Calculated properties

[GGA-PBEsol] (101̄1) Pt₂Ag surface (space group P3̄m1), film 13.6 angstroms in thickness: work function = 5.27 eV